Computed values

C9H5N [P-1] (+3% biaxial strain in the (010) plane) was studied in rVV10, where its strain energy per atom equals 2.543 meV per atom and its average of the two in-plane principal stresses (tension taken as positive) equals 1.162 GPa.